When a surface W atom (bonded to O and 10 W, and to S of the adsorbate; 1.1 Å below the adsorbate-free surface's top heavy atom) beside the adsorbed product of the step H2S → SH* + H* (H2S dissociates at a bond to H) on W(110), with half a layer of O in threefold hollows (2×1) (coverage 0.88 per nm²) is calculated with RPBE ΔSCF on r2SCAN+rVV10 geometries (remark: its lab check passed, but had no case like this; the product may have lower forms), the BE(W 4f7/2) relative to the Fermi edge with single-line experimental calibration is 31.55 eV and the tungsten 4f7/2 core-electron binding energy shift (ΔCEBE) from the same level in the substrate is 0.16 eV.